substitutional Sb at the Mo site 3.1 Å below the Si-terminated (112) surface of tetragonal MoSi2 by BEEF-vdW on rescaled rev-vdW-DF2 geometries (remark: the same calculation in rev-vdW-DF2 missed its lab check on pure metals; metastable, as a structure with a displaced host atom lies lower) → formation energy of substitutional Sb at the Mo site relative to SbH3(g) − 3/2 H2(g) and Mo(s) 3.32 eV, segregation energy ΔE_seg referenced to a like site 5.0 Å beneath the surface (negative values favour this site) -1.02 eV
I substituting for one Si atom at a depth of 2.5 Å in Ni/Si-terminated NiSi(111), axes b < a < c by rev-vdW-DF2 (remark: this method missed its lab check on pure metals) → energy to replace one silicon atom with iodine, referred to gaseous HI less half a molecule of H2 and to solid silicon 3.04 eV, segregation energy ΔE_seg referenced to a like site 4.9 Å beneath the surface (negative values favour this site) -0.22 eV
N in place of one Si atom 3.1 Å below the Si-terminated PtSi(011) surface, axes b < a < c, N relaxes off the site by RPBE on rescaled rev-vdW-DF2 geometries (remark: the same calculation in rev-vdW-DF2 missed its lab check on pure metals; a host atom moved far off its site; metastable, as the impurity lies lower away from the site) → formation energy of substitutional N at the Si site relative to NH3(g) − 3/2 H2(g) and Si(s) 3.45 eV
P in place of one Ni atom 0.2 Å below the Al/Ni-terminated NiAl(110) surface, P relaxes off the site by r²SCAN+rVV10 on rescaled rev-vdW-DF2 geometries (remark: the same calculation in rev-vdW-DF2 missed its lab check on pure metals) → energy to replace one nickel atom with phosphorus, referred to gaseous PH3 less 3/2 H2 and to ferromagnetic solid nickel 0.18 eV, segregation energy ΔE_seg referenced to a like site 4.2 Å beneath the surface (negative values favour this site) -2.05 eV
substitutional Rh at the Co site 3.8 Å below the Si-terminated CoSi2(111) surface by r²SCAN+rVV10 on rescaled rev-vdW-DF2 geometries (remark: the same calculation in rev-vdW-DF2 missed its lab check on pure metals; the thin clean slab is slightly more stable with its upper planes slid) → incorporation energy of Rh in place of Co with respect to crystalline Rh and ferromagnetic crystalline Co -0.16 eV
Pt in place of one Si atom 5.3 Å below the Si-terminated ZrSi2(021) surface, axes c < a < b by RPBE on rescaled rev-vdW-DF2 geometries (remark: the same calculation in rev-vdW-DF2 missed its lab check on pure metals) → substitution energy of Pt for Si relative to bulk Pt and bulk Si -0.14 eV
In in place of one Mo atom 2.1 Å below the Mo(110) surface by r²SCAN+rVV10 on rescaled rev-vdW-DF2 geometries (remark: the same calculation in rev-vdW-DF2 missed its lab check on pure metals) → formation energy of substitutional In at the Mo site relative to InH3(g) − 3/2 H2(g) and Mo(s) -0.98 eV, segregation energy ΔE_seg referenced to a like site 4.4 Å beneath the surface (negative values favour this site) 0.21 eV
Co_Al in Al(111) (site depth 2.4 Å) by r²SCAN+rVV10 on rescaled rev-vdW-DF2 geometries (remark: the same calculation in rev-vdW-DF2 missed its lab check on pure metals; a lower magnetic state may have been missed) → substitutional formation energy referenced to ferromagnetic solid Co and to solid Al -0.24 eV
substitutional C at the Ir site 0.6 Å below the Si-terminated IrSi(011) surface, axes b < a < c, C relaxes off the site by r²SCAN+rVV10 on rescaled rev-vdW-DF2 geometries (remark: the same calculation in rev-vdW-DF2 missed its lab check on pure metals) → formation energy of substitutional C at the Ir site with respect to CH4(g) − 2 H2(g) and Ir(s) 4.28 eV
Sc_Ru in the outermost atomic layer of Ru(0001) by r²SCAN+rVV10 on rescaled rev-vdW-DF2 geometries (remark: the same calculation in rev-vdW-DF2 missed its lab check on pure metals) → substitution energy of Sc for Ru relative to bulk Sc and bulk Ru -1.84 eV, segregation energy ΔE_seg referenced to a like site 4.2 Å beneath the surface (negative values favour this site) -1.67 eV
I_Rh in Rh(100) (site depth 1.8 Å) by r²SCAN+rVV10 on rescaled rev-vdW-DF2 geometries (remark: the same calculation in rev-vdW-DF2 missed its lab check on pure metals; metastable, as the impurity lies over 1 eV lower away from the site) → energy to replace one rhodium atom with iodine, referred to gaseous HI less half a molecule of H2 and to solid rhodium 2.06 eV, segregation energy ΔE_seg referenced to a like site 3.7 Å beneath the surface (negative values favour this site) -0.38 eV
Hf_Al in CuAl2(001) (θ phase, Al termination, depth 4.7 Å) by BEEF-vdW on rescaled rev-vdW-DF2 geometries (remark: the same calculation in rev-vdW-DF2 missed its lab check on pure metals) → substitution energy of Hf for Al relative to bulk Hf and bulk Al -0.35 eV
substitutional Ga at the Ta site 1.2 Å below the Si-terminated TaSi2(10-12) surface, Ga relaxes off the site by r²SCAN+rVV10 on rescaled rev-vdW-DF2 geometries (remark: the same calculation in rev-vdW-DF2 missed its lab check on pure metals) → formation energy of substitutional Ga at the Ta site relative to GaH3(g) − 3/2 H2(g) and Ta(s) 0.49 eV, segregation energy ΔE_seg referenced to a like site 4.2 Å beneath the surface (negative values favour this site) -2.22 eV
one platinum atom replacing silicon in the outermost plane of the silicon-terminated (111) face of TiSi2 in the C54 structure, axes a < b < c by rev-vdW-DF2 (remark: this method missed its lab check on pure metals; the clean surface is partly reconstructed; metastable, as the impurity lies lower away from the site) → substitution energy of Pt for Si relative to bulk Pt and bulk Si 0.23 eV, segregation energy ΔE_seg referenced to a like site 4.4 Å beneath the surface (negative values favour this site) -0.09 eV
substitutional Cu at the Ru site 1.3 Å below the Al-terminated RuAl(100) surface by r²SCAN+rVV10 on rescaled rev-vdW-DF2 geometries (remark: the same calculation in rev-vdW-DF2 missed its lab check on pure metals) → substitution energy of Cu for Ru relative to bulk Cu and bulk Ru 0.81 eV, segregation energy ΔE_seg referenced to a like site 4.3 Å beneath the surface (negative values favour this site) 0.65 eV
Ru on Zr's site in amorphous Cu50Zr50, mean over sites by r²SCAN (remark: not checked against measurements; a learned potential made the glass; only 1 site gave a value) → substitutional formation energy referenced to bulk Ru and bulk Zr 0.07 eV